First-principles data

With HSE06+D3, we obtain for monoclinic LuSbCl6 [C2] a lowest optical phonon at the zone centre (negative if imaginary) of 37.80 cm⁻¹.
Calculations on Sc2CuAgSe4 [Cm] (at 1.5 GPa) with PBEsol yield a lowest optical phonon at the zone centre (negative if imaginary) of 61.12 cm⁻¹.
With r2SCAN, we obtain for tetragonal CdSr2O3 [I4/mmm] a lowest optical phonon at the zone centre (negative if imaginary) of 34.74 cm⁻¹, a mean electronic relative permittivity of 4.246 and a long-wavelength refractive index (mean over directions) of 2.061.
Calculations on orthorhombic GeAsSe [Pnna] ((001) plane strained biaxially by +1.5%) with PET-MAD-S 1.6+D3(BJ) (machine-learned potential) yield a lowest optical phonon at the zone centre (negative if imaginary) of 24.40 cm⁻¹.
Calculations on Cu2AlGaSe4 [I-4] with LDA yield a lowest optical phonon at the zone centre (negative if imaginary) of 66.91 cm⁻¹.
With optB88-vdW, we obtain for orthorhombic YCaC4 [Cmmm] (uniaxial [001] strain of +3%) a lowest optical phonon at the zone centre (negative if imaginary) of 82.28 cm⁻¹.
With HSE06, we obtain for cubic Al4SbBi3 [P-43m] a lowest optical phonon at the zone centre (negative if imaginary) of 47.69 cm⁻¹.
Calculations on rhombohedral Al2Ga3In3P8 [R3m] with PBEsol yield a lowest optical phonon at the zone centre (negative if imaginary) of 32.10 cm⁻¹, a mean lattice thermal conductivity at 300 K of 23.68 W/(m K), a lattice thermal conductivity across the c axis at 300 K of 28.07 W/(m K), a lattice thermal conductivity along the c axis at 300 K of 14.88 W/(m K) and a mean lattice thermal conductivity at 300 K with a single isotope of each element of 24.03 W/(m K).
With PBEsol, we obtain for cubic Ni3Ta [Pm-3n] a lowest optical phonon at the zone centre (negative if imaginary) of 76.34 cm⁻¹.
With SevenNet-0 (machine-learned potential), we obtain for tetragonal MgLaAsO [P4/nmm] a lowest optical phonon at the zone centre (negative if imaginary) of 62.73 cm⁻¹.
With PBEsol, we obtain for rhombohedral AlPd2Y [R-3m] a lowest optical phonon at the zone centre (negative if imaginary) of 126.9 cm⁻¹, a resistivity from phonons at 300 K (in the basal plane) of 9.779 μΩ cm, a resistivity from phonons at 300 K (along c) of 24.76 μΩ cm, an electron-phonon coupling constant λ of 0.378 and an electrons' mean free path at 300 K of 8.388 nm.
With PBEsol, we obtain for HgBe4S5 [I-4m2] (-1% uniaxial strain along [110]) a lowest optical phonon at the zone centre (negative if imaginary) of 32.64 cm⁻¹, a mean electronic relative permittivity of 6.255 and a long-wavelength refractive index (mean over directions) of 2.501.
With PET-OMAD-S (machine-learned potential), we obtain for orthorhombic PtCs2S2 [Immm] a lowest optical phonon at the zone centre (negative if imaginary) of 51.90 cm⁻¹, a mean lattice thermal conductivity at 300 K of 2.600 W/(m K) and a mean lattice thermal conductivity at 300 K with a single isotope of each element of 2.613 W/(m K).
With r²SCAN+D3(BJ)-ATM, we obtain for CaSnWO6 [P312] a lowest optical phonon at the zone centre (negative if imaginary) of 64.76 cm⁻¹, a mean electronic relative permittivity of 4.088, a long-wavelength refractive index (mean over directions) of 2.022 and a birefringence (extraordinary less ordinary index) of -0.314.
Calculations on monoclinic HgCu2SiSeS2Te [Cm] with SevenNet-l3i5 (machine-learned potential) yield a lowest optical phonon at the zone centre (negative if imaginary) of 24.95 cm⁻¹.
Calculations on trigonal TiSrP2O8 [P-3] with HSE06 yield a lowest optical phonon at the zone centre (negative if imaginary) of 38.70 cm⁻¹.
With r²SCAN+D3(BJ), we obtain for cubic WCaRaBaO6 [F-43m] a lowest optical phonon at the zone centre (negative if imaginary) of 17.73 cm⁻¹, a mean electronic relative permittivity of 4.193, a long-wavelength refractive index (mean over directions) of 2.048 and a birefringence (extraordinary less ordinary index) of 0.000.
With r²SCAN+D3(BJ)-ATM, we obtain for calcium acetylide-III a lowest optical phonon at the zone centre (negative if imaginary) of 97.02 cm⁻¹, a mean electronic relative permittivity of 3.693 and a long-wavelength refractive index (mean over directions) of 1.922. In the lab, CaC2 (tetragonal, I4/mmm) shows a refractive index of 1.75 (at 589 nm, 298 K).
With HSE06, we obtain for CuCd2GaSe4 [I-4] (-1.2% biaxial strain in the (110) plane) a lowest optical phonon at the zone centre (negative if imaginary) of 50.02 cm⁻¹.
With SOGGA, we obtain for cubic ScBa2AsO6 [Fm-3m] a lowest optical phonon at the zone centre (negative if imaginary) of 132.7 cm⁻¹.
With PBEsol, we obtain for Sr4GeSeI2 [P2/m] (on the lattice of Sr4GeTeI2) a lowest optical phonon at the zone centre (negative if imaginary) of 39.49 cm⁻¹.
Calculations on tetragonal HfBaLi2O4 [I-42m] with r2SCAN yield a lowest optical phonon at the zone centre (negative if imaginary) of 127.3 cm⁻¹.
With PBEsol, we obtain for tetragonal Al2Co3Nb [P4/mmm] (under an applied pressure of 5 GPa) a lowest optical phonon at the zone centre (negative if imaginary) of 141.3 cm⁻¹.
With PBEsol, we obtain for orthorhombic gold diantimonide [Pnnm] (in the unit cell of PdSb2) a lowest optical phonon at the zone centre (negative if imaginary) of 33.65 cm⁻¹.
Calculations on tetragonal Zn3BeO4 [I-42m] (under an applied pressure of 5 GPa) with PBEsol yield a lowest optical phonon at the zone centre (negative if imaginary) of 134.6 cm⁻¹.
With SevenNet-0 (machine-learned potential), we obtain for Ba2IrNiO6 [I4/mmm] (on the lattice of Sr2IrNiO6) a lowest optical phonon at the zone centre (negative if imaginary) of 95.93 cm⁻¹.
With HSE06, we obtain for cubic AlCuNiZr [F-43m] ((001) plane strained biaxially by -0.75%) a lowest optical phonon at the zone centre (negative if imaginary) of 121.4 cm⁻¹.
With PBEsol, we obtain for monoclinic Na2H2S [C2/c] a lowest optical phonon at the zone centre (negative if imaginary) of 86.89 cm⁻¹, a mean electronic relative permittivity of 3.733 and a long-wavelength refractive index (mean over directions) of 1.932.
Calculations on Be2CdZn3Te6 [P3m1] (+4.5% shear strain between [1-100] and [11-20]) with r2SCAN yield a lowest optical phonon at the zone centre (negative if imaginary) of 24.89 cm⁻¹, a mean electronic relative permittivity of 7.495 and a long-wavelength refractive index (mean over directions) of 2.738.
Calculations on monoclinic AlInSc2N4 [C2/m] with PBEsol yield a lowest optical phonon at the zone centre (negative if imaginary) of 149.1 cm⁻¹, a mean electronic relative permittivity of 8.403 and a long-wavelength refractive index (mean over directions) of 2.899.
Calculations on rutile-type ruthenium oxide ((001) plane strained biaxially by -1.5%) with GFN1-xTB (tight binding) yield a lowest optical phonon at the zone centre (negative if imaginary) of 154.3 cm⁻¹.
Calculations on orthorhombic GaFe3 [Immm] (uniaxial [010] strain of +1%) with r2SCAN yield a lowest optical phonon at the zone centre (negative if imaginary) of 130.9 cm⁻¹.